We ran PET-MAD-S 1.6 (machine-learned potential) on SbB3As4 (P-4m2, #115) and found that its mean atomic volume is 17 Å³/atom.

We ran MACE-MPA-0 (machine-learned potential) on BaBiAsO6 (P312, #149) and found that its compression modulus is 81 GPa.

We ran rVV10 on LaMnAs (P4/nmm, #129) and found that its lowest optical phonon frequency at Γ (imaginary shown as negative) is 85.20 cm-1.

We ran DFT-PBEsol on Fe2CoGe (P4/mmm) (+1% biaxial strain in the (100) plane) and found that its lowest optical phonon frequency at Γ (imaginary shown as negative) is 150.8 cm-1.

We ran rev-vdW-DF2 on BaAg2Pb2 (I4/mmm, #139) (remark: without LO-TO splitting) and found that its ω_max(Γ) is 119 cm-1.

We ran TM on In4GaP2Sb3 (R3m, #160) (remark: doubtful: the cell isn't fully relaxed) and found that its mean atomic volume is 29 Å³/atom.

We ran DFT-PBEsol on Ba4PCl5 (Immm, #71) and found that its compression modulus is 27 GPa.

When CsRbLi2Zn2O4 (C222, #21) (uniaxially strained by -1% along [001]) is calculated with DFT-PBEsol (remark: without LO-TO splitting), the ω_max(Γ) is 554 cm-1.

We ran LAK on MgSn2S2Se (Immm, #71) and found that its electron effective mass m* is 0.30 mₑ.

We ran WC on ZnInGaTe4 (I-4, #82) and found that its mean atomic volume is 31 Å³/atom.

We ran AM05 on ZnO2 (Pa-3, #205) (under biaxial strain of +1% in the (001) plane) (remark: without LO-TO splitting) and found that its ω_max(Γ) is 865 cm-1.

We ran DFT-r2SCAN on CaAuF5 (P-1, #2) and found that its cell parameter a is 4.290 Å, its unit cell dimension c is 5.957 Å, its ρ is 4.643 g cm⁻³, its nearest-neighbor distance averaged over all atoms is 1.990 Å, its minimum first-shell distance around F is 1.925 Å and its distance from F to its farthest first-shell neighbor is 2.145 Å.

When Fe3Ni4Ge (P4/mmm, #123) (8 GPa) is calculated with DFT-PBEsol (remark: without LO-TO splitting), the ω_max(Γ) is 318 cm-1.

When AgAlSeTe (I212121) is calculated with DFT-PBEsol, the compression modulus is 54 GPa.

We ran DFT (LDA) on HgCd3SeTe3 (P3m1) (remark: without LO-TO splitting) and found that its ω_max(Γ) is 189 cm-1.

We ran DFT-r2SCAN on Zr3AlC (Pm-3m, #221) and found that its mean atomic volume is 18 Å³/atom.